First-principles data

Q: What does DFT (r2SCAN) give for TaSe3 (space group Pnma)?
A: The share of sunlight that a flat surface absorbs is 57 %, the transmittance of daylight through a film 10 nm thick is 58 %, the plasmonic quality −ε1/ε2 at 633 nm is 0.00, the reflectance at 633 nm is 40 % and the contrast of the reflectance between polarisations at 633 nm is 39 points.

Task: estimate the DFT (r2SCAN) result for FeSi2 (space group P4/mmm, #123).
Answer: share of sunlight that a flat surface absorbs 57 %, transmittance of daylight through a film 10 nm thick 26 %, plasmonic quality −ε1/ε2 at 633 nm 0.00, reflectance at 633 nm 44 % and contrast of the reflectance between polarisations at 633 nm 18 points

Task: estimate the DFT (r2SCAN) result for CaMgCoH6 (space group P4/nmm, #129).
Answer: share of sunlight that a flat surface absorbs 69 %, transmittance of daylight through a film 200 nm thick 3 %, plasmonic quality −ε1/ε2 at 555 nm 0.00 and reflectance at 555 nm 15 %

Task: estimate the DFT (r2SCAN) result for Al3Ti8O16 (space group P-4m2, #115) (wavelength: 633, thickness: 10).
Answer: share of sunlight that a flat surface absorbs 73 %, transmittance of daylight through a film 10 nm thick 68 %, mean absorption of a small sphere in water from 400 to 700 nm 15.1 μm² per μm³, mean absorption of a small sphere in water from 700 to 1350 nm 13.9 μm² per μm³ and mean ε2 of the transitions between bands from 800 to 2500 nm 11.7